Relaxed structures from a DFT study of the etch step *YBr + HBr(g) → *YBr-Br + H (on 1 O) (HBr splitting its H-Br bond; once the site has reacted with 1 HBr) on bare bixbyite Y2O3(111)

They can include metastable forms, forms that only their symmetry keeps from distorting, and reference structures, such as a clean host or a free molecule. Many lattices were held, and may come from another functional. Learned potentials proposed many of the starting structures, and made any amorphous part.

A slab (2 Br, 2 H, 72 O and 48 Y atoms), relaxed in r2SCAN+rVV10 with the first 40 atoms held:
124
Lattice="14.9658 0 0 -7.4829 12.9608 0 0 0 25" pbc="T T F"
O -0.028 6.558 6
O -1.793 9.699 6
O 1.81 9.658 6.001
O 3.585 6.307 6.317
O -3.818 6.697 6.316
O 0.222 12.912 6.317
O 9.199 3.11 6.449
O 7.665 6.412 6.45
O 10.955 0.029 6.457
O 5.573 3.434 6.451
O 2.027 3.454 6.459
O 9.457 9.473 6.458
Y -0.003 8.639 6.75
Y 7.278 2.026 6.811
Y 9.565 5.29 6.811
Y 5.596 5.64 6.811
Y -1.866 5.791 6.893
Y 3.394 8.45 6.894
Y -1.538 11.675 6.894
Y 11.103 2.109 7.04
Y 3.754 2.286 7.041
Y 1.62 5.534 7.039
Y 7.582 8.562 7.041
Y -3.504 8.785 7.039
Y 1.873 11.597 7.039
Y 0.318 2.337 7.259
Y -5.621 11.512 7.259
Y 5.294 12.068 7.259
O 1.976 0.774 7.368
O 13.301 1.325 7.368
O 7.161 10.857 7.368
O 5.379 0.816 7.641
O 11.563 4.25 7.64
O 5.496 7.889 7.642
O -0.355 4.382 7.806
O 3.86 10.463 7.806
O -3.515 11.071 7.805
O -1.696 7.598 8.076
O 1.743 7.694 8.076
O -0.058 10.624 8.076
O 7.562 2.277 8.977
O 5.67 5.275 8.97
O 9.209 5.4 8.974
O 11.006 1.903 9.226
O 3.628 2.483 9.215
O 7.819 8.568 9.214
O 2 5.138 9.365
O -4.064 8.643 9.352
O -5.809 11.652 9.437
O 2.044 12.143 9.367
O 5.521 12.158 9.448
O 0.27 2.1 9.46
Y 2.144 0.879 9.818
Y 5.605 1.32 9.834
Y 11.01 4.16 9.804
Y 5.845 7.446 9.801
Y 7.175 10.667 9.814
Y 13.109 1.383 9.907
Y 0.003 4.333 10.011
Y 7.468 4.319 9.989
Y -3.748 10.79 10.011
Y 3.731 10.815 10.037
Y 9.112 1.175 10.246
Y 3.943 4.478 10.214
Y 1.832 7.271 10.22
Y 9.379 7.292 10.23
Y -2.149 7.756 10.197
Y 0.299 10.926 10.216
O -0.289 6.54 10.606
O 2.018 9.467 10.638
O -1.721 9.932 10.558
O -2.01 3.497 10.709
O 5.453 9.452 10.661
O -3.44 12.94 10.675
O 11.328 6.138 10.827
O 3.961 6.736 10.821
O 7.186 0.076 10.871
O 5.755 3.243 11.046
O 9.257 3.392 11.052
O 7.399 6.35 11.053
O 1.688 1.043 11.948
O 7.513 10.999 11.955
O 13.093 0.923 12.107
O 0.351 4.267 12.235
O -3.99 10.532 12.225
O 3.719 11.176 12.269
O 9.546 0.848 12.417
O 3.393 4.38 12.379
O 9.584 7.823 12.4
O 0.24 10.673 12.487
O 1.651 7.348 12.708
O -2.003 7.848 12.66
Y -0.32 6.335 12.791
Y -1.871 10.073 12.756
Y 2.182 9.613 12.892
Y 5.616 9.906 12.909
Y -1.542 3.135 12.965
Y 11.203 6.344 13.002
Y 3.829 6.521 12.996
Y -3.947 12.81 12.99
Y 1.895 2.86 13.138
Y 9.018 9.935 13.137
Y -0.005 12.93 13.123
Y 0.056 0.044 13.218
Y 9.209 3.049 13.192
Y 5.386 3.338 13.215
Y 7.665 6.609 13.223
Y 11.413 0.129 13.393
O 4.038 8.588 13.524
O 7.256 2.194 13.561
O -2.023 5.177 13.585
O 9.354 5.214 13.598
O 5.752 5.518 13.584
O -1.956 12.113 13.562
O 3.81 1.935 13.715
O 7.26 8.685 13.698
O 11.32 2.545 13.807
O 0.062 2.086 14.005
O -5.698 11.921 14.011
O 5.801 11.782 14.194
H 11.49 2.466 14.774
Br 1.81 11.58 15.106
H 5.688 11.927 15.148
Br 12.002 0.85 16.214
